Simulation summary

* a-InGaZnO₄ at a low density of 5.53 g/cm³, Ga atom (bonded to 4 O; 3.52 Å from the defect) at an O vacancy holding two H (charge +2; as one H on metal and a hydroxyl; the missing O was bonded to 1 In and 2 Ga; nearest metals Ga at 1.7 Å, In at 2.2 Å, Ga at 2.5 Å, Zn at 3.0 Å and Ga at 3.5 Å): DFT-r2SCAN (remark: not checked against measurements; a learned potential made the glass; without the cell's charged background, about 0.2 eV higher per unit of positive charge; with the core hole its sign may differ) Ga 1s XPS binding energy shift (initial-state approximation) referenced to the mean of all Ga sites in the defect-free film -0.23 eV, initial-state Ga 1s core-level binding energy shift relative to the same atom in the defect-free structure 0.07 eV